r²SCAN+rVV10 predicts that one Xe atom in amorphous SiO2 of low density (at one cell's lowest site, centred 3.72 Å from the nearest atom of the undisturbed glass, closest contact Xe to O 3.74 Å, at rest) (remark: the glass is a bond-switching model) has a Bader charge on Xe of 0.02 e, a largest shift in position of a host atom of 0.02 angstrom and a strain energy of the glass network of 0.00 eV.
DD-PBE0 + transition-state theory with r²SCAN prefactors gives V_O in a-In-Zn-O (In:Zn = 1:1) (sample #7, 162 atoms) (remark: a learned potential made the glass; not checked against measurements; corrected for the glass's own relaxation) an Ea of defect diffusion in charge state +2, 100–400 °C of 1.41 eV and a log10 of the diffusion pre-exponential factor D0 in cm²/s, charge state +2, 100 to 400 °C of -1.3.
HSE06 (relaxed in HSE06) gives amorphous Ga2O3 with one added water molecule (intact or forming two hydroxyl groups) (at a site beside a void where it rests at charge 0 as two hydroxyls, with O bonded to Ga at 1.89 Å, Ga at 1.92 Å, and O bonded to Ga at 1.93 Å, Ga at 2.14 Å) (remark: a learned potential made the glass; not checked against measurements, and a related check on crystals missed; one site in one model) an energy of two hydroxyls relative to the intact molecule of -0.94 eV.
r²SCAN+rVV10 gives N2 adsorbed on bare Mo(110) (coverage 0.89 per nm², intact) a net charge of the adsorbed species by Bader partitioning of -1.50 e and a change in work function on adsorption (ΔΦ) of 0.03 eV.
r²SCAN + dilute-defect thermodynamics predicts that cubic Al3Zr (space group Pm-3m, No. 221) (Zr excess of 0.2 at.%) (remark: this method missed its lab check on diffusion in compounds) has an effective activation energy for Al vacancy-mediated diffusion at 300 °C (formation + migration) of 1.40 eV, an effective activation energy for Zr vacancy-mediated diffusion at 300 °C (formation + migration) of 5.08 eV, a Q_eff (300 °C, Al antisite-vacancy pair, formation + migration) of 7.79 eV, a Q_eff (300 °C, Zr antisite-vacancy pair, formation + migration) of 1.46 eV, an Arrhenius activation energy of diffusion by Al interstitials at 300 °C, including defect formation and migration of 3.69 eV and an Arrhenius activation energy of diffusion by Zr interstitials at 300 °C, including defect formation and migration of 4.68 eV.
HSE06 gives GaN (wurtzite), Er content 50% of cation sites (fully relaxed, single Ga24Er24N48 SQS) (remark: not checked against measurements) a thickness-extensional coupling factor squared, k_t² of 20.0 %.
rev-vdW-DF2 on r²SCAN+rVV10 geometries predicts that the reaction Al-O + CH3OH → Al-OCH3 + H-O of one molecule with one Al-O bond in glassy Al2O3 (at the bond with the lowest-energy activated complex found) (remark: barely checked against measurements; a learned potential made the glass; probably about 0.2 eV too low, to judge by coupled cluster on molecules; the search is unsure in glasses with a metal; the molecule may have easier ways to react; the attacked bond doesn't fully break; a higher saddle may lie on the way) has an energy barrier relative to the most stable pre-reaction complex at the bond of 0.03 eV.
HSE06 gives hexagonal Mg3Ir (space group P63cm, No. 185) (geometry optimized at the r²SCAN level) an average Fermi velocity of 8.11 ×10⁵ m/s.
optB88-vdW//rev-vdW-DF2 predicts that Rh(c-CCHCHCHCH)(CO)2* → Rh(CO)2* + c-CCHCHCHCH* on Rh(111) (remark: this method puts whole depositions too far uphill; a ligand is bound by another atom than usual) has a ΔrE for separately adsorbed species of 0.72 eV.
B3LYP-D4/C-PCM with no outer waters gives aqueous [Fe(C2O4)(H2O)4] (octahedral, quintet, ligand bound by 2 carboxyl O; ligand, in any protonation state: oxalate) a d(O–H) of the most positively charged hydrogen of 0.971 angstrom, a zero-point vibrational energy (ZPVE) of 320.3 kJ/mol and a Fe coordination number of 6.
LDA on r²SCAN+rVV10 geometries predicts that an isolated slab with 8 metal-atom layers built from bulk ferroelectric Pca21 Hf0.5Zr0.5O2 in the (101) orientation (polar c axis, layer-by-layer Hf/Zr ordering, 4 adsorbed H2O per face per 37 Å² surface unit cell) (remark: not checked against measurements; includes the effect of the field from its faces' net charge; it may have no barrier to the lower form; only metastable) has a surface excess energy per unit area relative to the parent crystal and gaseous H2O at 0 K, averaged over both sides of -0.832 J/m2 and a total energy referenced to the bulk monoclinic (P21/c) crystal and isolated H2O molecules at T = 0 K of -195.6 meV per cation.
HSE06 gives a Zn atom (bonded to 4 O at 1.94 to 2.04 Å; 2.3 Å into the amorphous In3GaZn2O8 from the interface) in a stack of a-HfO2/a-In3GaZn2O8 stack (remark: one small model of the interface) a zinc partial atomic charge (IAO scheme, ground state) of 1.51 e.